Computed values

Sc2NbSbO8 in No. 65; GGA-PBEsol (remark: without LO-TO splitting); highest Γ-point phonon frequency 780 cm⁻¹